Al4Pt5Y3Si2 [Immm, No. 71] was studied in DFT-r2SCAN, where its net moment equals 0.00 μB/atom.

ZnPt2Rh6W [P2/m, No. 10] was studied in DFT-r2SCAN, where its net moment equals 0.00 μB/atom.

Within DFT-r2SCAN, IrAu3Zn4 [R3] is found to have a net moment of 0.00 μB/atom.

Within DFT-r2SCAN, Sr3NbN3 [Cmcm] is found to have a net moment of 0.00 μB/atom.